DFT results

When AlBN2 [P3m1] (at 2 GPa) is calculated with PET-OMat-S (machine-learned potential), the V/N is 8 Å³/atom.

When AsSbSeTe2 [Imm2] is calculated with DFT-r2SCAN, the V/N is 29 Å³/atom.

We ran revPBE on LiFeNbO4 [Imma] and found that its V/N is 12 Å³/atom.

When TaMoS4 [P-6m2, #187] is calculated with PBE+D3(BJ), the V/N is 18 Å³/atom.

When InGaSb2 [Pmc21, #26] is calculated with PET-OMat-S+D3(BJ) (machine-learned potential), the V/N is 32 Å³/atom.

When LiICl2 [R-3m, #166] is calculated with MACE-MPA-0 (machine-learned potential), the V/N is 33 Å³/atom.

We ran DFT-PBEsol on cubic double perovskite Sr2GaSbO6 and found that its V/N is 12 Å³/atom.

We ran PBEsol+D3 on Mg3H4O5 [P-3m1] and found that its V/N is 8 Å³/atom.